Calculated properties

Compound & Symmetry & System & Method & Remark & Result \\
\hline
vitreous Si$_2$N$_2$O & - & reaction Si-O + H2O → Si-OH + H-O of one molecule with one Si-O bond, at one 1.64 Å bond picked as typical, with the attacked Si bonded to 1 O and 3 N, and the leaving O to 2 Si at an angle of 114° to the bond & rev-vdW-DF2 on r2SCAN+rVV10 geometries & not checked against measurements; a learned potential made the glass; other bonds change too & energy of the pre-reaction complex relative to the gas-phase molecule and the bare glass -0.04 eV \\
bare Mo(110) & - & C atom (bonded to 3 H and N; one of 2 alike) of intact adsorbed HNMe2, coverage 0.89 per nm² & RPBE ΔSCF on r2SCAN+rVV10 geometries & not checked against measurements & core-level C 1s binding-energy shift (relative to C bonded to 3 H and N in gaseous HNMe2, after adding the adsorbate-free surface's work function) -1.06 eV \\
reaction cyclo[C(C(C)(CH2))CHCHC(CO)CHCH]* → cyclo[C(C(C)(CH2))CHCHCCHCH]* + CO* on Ru(10-11) & - & - & r2SCAN+rVV10//rev-vdW-DF2 & the same calculation in rev-vdW-DF2 missed its lab check & activation energy (E$_a$) relative to the adsorbed reactant state 1.17 eV \\
c-Si & - & Te–Au defect pair (Te$_{Si}$–Au$_{Si}$), net spin 1 μB at charge 0 and 0 μB at charge -1 & DD-r2SCAN & the carrier changes its orbital on the way; such barriers missed their lab check, and real ones can be far lower & Marcus electron-capture barrier, q = 0 0.02 eV; Marcus activation energy for hole capture by the defect in charge state -1 1.10 eV \\
a-SiO$_2$ (4.1 OH/nm²) & - & reaction O-[C5H13O2Si]* + Mo(NtBu)2(NMe2)2 → O-Mo(NtBu)2(NMe2)* + [C5H13O2Si]NMe2 (Mo(NtBu)2(NMe2)2 = bis(tert-butylimido)bis(dimethylamido)molybdenum) at a full inhibitor layer of trimethoxy(propyl)silane (bound by Si(nPr)(OMe)3 + H* → SiC5H13O2* + CH4O; 2.8 per nm²), less one molecule per cell,, 1.45 nm² cell & optB88-vdW//r2SCAN+rVV10 & not checked against measurements; an unconfirmed saddle; one patch of a glass that a learned potential made; the slab has a lower form & transition-state energy relative to the separated reactants 1.08 eV; activation barrier relative to the adsorbed state 2.44 eV \\
4H-SiC & P63mc & interstitial O, 4H polytype, neutral, 1e20 defects/cm³, averaged over directions & r2SCAN + T-matrix and Boltzmann transport & this method missed its lab check; rough, as an atom is too loosely held to be harmonic; its structure depends on the supercell's size & κ$_{lat}$(200 K) 471 W m⁻¹ K⁻¹; κ$_{lat}$(400 K) 190 W m⁻¹ K⁻¹; κ$_{lat}$(600 K) 122 W m⁻¹ K⁻¹ \\
hcp Mg & - & r2SCAN structure & PBEsol + Boltzmann transport with a constant mean free path & not checked against measurements & transverse orbital magnetoresistance Δρ/ρ at Bλ = 100 T nm (averaged over three axes) 3.0 %; transverse orbital magnetoresistance Δρ/ρ at Bλ = 1000 T nm (averaged over three axes) 65 %; orbital LMR at B × MFP = 100 T nm (mean of three axes) 1.3 %; orbital LMR at B × MFP = 1000 T nm (mean of three axes) 27 % \\
interstitial H in amorphous In-Zn oxide (In:Zn = 1:2) & - & 156-atom sample no. 7 & HSE06 & a learned potential made the glass; not checked against measurements; the RPA puts such levels lower in energy; corrected for the glass's own relaxation & +1/-1 charge-state transition level measured downward from the CBM (each charge at its preferred site, non-hydride configurations excluded at -1) -1.03 eV; (+1/-1) charge transition level below the conduction band minimum, between the most stable site of each charge state -0.66 eV \\